DFT results

formula; space group; functional; result
palladium dioxide (PdO2); P4_2/mnm, tetragonal; r²SCAN; "planar-surface αs 63 %; T_vis (daylight, 200 nm thick film) 2 %"
Cu3Au-type Pt3In; -; r²SCAN; "planar-surface αs 38 %; plasmonic quality factor −ε1/ε2 at 633 nm 0.00; R(633 nm) 64 %; T_vis (daylight, 10 nm thick film) 12 %; reflectance difference between polarizations at 633 nm 0 points; mean interband contribution to Im ε between 800 and 2500 nm 26.8"
Zr7ZnP8; Fm-3m; r²SCAN; "planar-surface αs 46 %; plasmonic quality factor −ε1/ε2 at 633 nm 0.00; R(633 nm) 50 %; T_vis (daylight, 10 nm thick film) 34 %; reflectance difference between polarizations at 633 nm 0 points; ratio of the second-largest to the largest principal plasma energy 1"
Hg9O; R-3m, rhombohedral; r2SCAN+rVV10; "planar-surface αs 36 %; plasmonic quality factor −ε1/ε2 at 633 nm 0.31; R(633 nm) 58 %; T_vis (daylight, 10 nm thick film) 28 %; reflectance difference between polarizations at 633 nm 44 points; ratio of the second-largest to the largest principal plasma energy 1"
SrAl6Si4; R-3c, rhombohedral; r²SCAN; "planar-surface αs 20 %; plasmonic quality factor −ε1/ε2 at 350 nm 1.32; R(350 nm) 74 %; T_vis (daylight, 10 nm thick film) 10 %; reflectance difference between polarizations at 350 nm 3 points; ratio of the second-largest to the largest principal plasma energy 0.85"
YPt2In; Fm-3m, cubic; r²SCAN; "planar-surface αs 27 %; plasmonic quality factor −ε1/ε2 at 633 nm 2.10; R(633 nm) 79 %; T_vis (daylight, 10 nm thick film) 58 %; reflectance difference between polarizations at 633 nm 0 points; ratio of the second-largest to the largest principal plasma energy 1"
ScThS3; Cmcm, orthorhombic; r2SCAN+rVV10; "planar-surface αs 70 %; plasmonic quality factor −ε1/ε2 at 633 nm 0.00; R(633 nm) 13 %"
LiIn3; P63/mmc; r²SCAN; "planar-surface αs 14 %; plasmonic quality factor −ε1/ε2 at 300 nm 3.17; R(300 nm) 83 %; T_vis (daylight, 10 nm thick film) 17 %"
BaGe3; P6_3/mmc, hexagonal; r²SCAN; "planar-surface αs 47 %; plasmonic quality factor −ε1/ε2 at 532 nm 0.00; R(532 nm) 54 %; T_vis (daylight, 10 nm thick film) 39 %; reflectance difference between polarizations at 532 nm 29 points"
Hf2CuGaSb2; P-4m2, tetragonal; r2SCAN+rVV10; "planar-surface αs 40 %; plasmonic quality factor −ε1/ε2 at 1064 nm 0.47; R(1064 nm) 69 %; T_vis (daylight, 10 nm thick film) 28 %; reflectance difference between polarizations at 1064 nm 5 points"
PdAsS; Pmn21; r²SCAN; "planar-surface αs 51 %; T_vis (daylight, 200 nm thick film) 0.0 %"
LuMgPd2; Fm-3m, cubic; r²SCAN; "planar-surface αs 24 %; plasmonic quality factor −ε1/ε2 at 633 nm 1.72; R(633 nm) 71 %; T_vis (daylight, 10 nm thick film) 51 %; reflectance difference between polarizations at 633 nm 0 points; mean interband contribution to Im ε between 800 and 2500 nm 13.6"
LuCo3B2; P6/mmm, hexagonal; r²SCAN; "planar-surface αs 44 %; plasmonic quality factor −ε1/ε2 at 633 nm 0.11; R(633 nm) 57 %"
RhPtZn2; Fm-3m, cubic; r²SCAN; "planar-surface αs 41 %; plasmonic quality factor −ε1/ε2 at 532 nm 0.27; R(532 nm) 55 %; T_vis (daylight, 10 nm thick film) 26 %; reflectance difference between polarizations at 532 nm 0 points"
ScSn3; Cmcm, orthorhombic; r²SCAN; "planar-surface αs 31 %; plasmonic quality factor −ε1/ε2 at 633 nm 0.41; R(633 nm) 69 %; T_vis (daylight, 10 nm thick film) 17 %; reflectance difference between polarizations at 633 nm 2 points; ratio of the second-largest to the largest principal plasma energy 1"
Zr2Ni3Si4; Cmce, orthorhombic; r²SCAN; "planar-surface αs 47 %; plasmonic quality factor −ε1/ε2 at 633 nm 0.00; R(633 nm) 49 %; T_vis (daylight, 10 nm thick film) 26 %; reflectance difference between polarizations at 633 nm 4 points; ratio of the second-largest to the largest principal plasma energy 0.92"